Hf4PtS2Se8 (P3m1); HSE03; calculated smallest direct gap: 1.456 eV
LiBS2 (R3m), at 2 GPa; PW91; calculated smallest direct gap: 1.241 eV
CdI2-type magnesium iodide, +2.4% equibiaxial strain in (0001), other strain components zero; HSE06@PBE; calculated smallest direct gap: 4.438 eV
cubic NaGeI₃; TPSS; calculated smallest direct gap: 0.468 eV